Compound	Symmetry	Theory	Average volume per atom [Å³/atom]
SnZnPAs	No. 156	LDA	22.9